Calculated properties

compound, symmetry, system, functional, largest lasting moment of a d shell in the paramagnet [μB], largest instantaneous moment of a d shell [μB]
V-Co-Ga compound VCo2Ga, "Fm-3m, no. 225", "iridium substitutional on cobalt (Ir(Co)), 12.5% Ir-doped", PBEsol+DMFT, 0.779, 1.836